Computed values

Within HSE06, Be_{C}-H_{i} in diamond (C) (charge 0, spin 1/2, about Cs symmetry, nucleus: H with 1 C at 1.10 Å and 1 Be at 1.25 Å, part of the defect, 1.65 Å from the atom with the most spin) (remark: probably depends on the cell's size) is found to have a ¹H Fermi contact coupling of -26.9 MHz, a ¹H anisotropic hyperfine constant b (A∥ = a + 2b) of 15.9 MHz, a spin density integrated over the atom's Voronoi cell of 0.028 electrons, an integrated s spin density inside the atomic PAW sphere of -0.006 electrons and a p contribution to the site's PAW-sphere spin magnetisation of 0.008 electrons.
The reaction O-H* + O-AlEt2* → (O)2AlEt* + C2H6 (later ligand exchange; following O-H* + AlEt3 → O-AlEt2* + C2H6; the grafted Al is bonded to one O and one OH of the surface) on hydroxylated hexagonal La2O3(0001) at a coverage of 10.0 OH per nm² (1.20 nm² slab cell) was studied in r2SCAN+rVV10 (remark: not checked against measurements; may be largely strain; other bonds change too), where its net reaction energy to the desorbed, separated products equals -0.49 eV, its ΔE(ads. products), pre-desorption reaction energy equals -0.78 eV and its energy cost of desorbing the gaseous product from the surface equals 0.28 eV.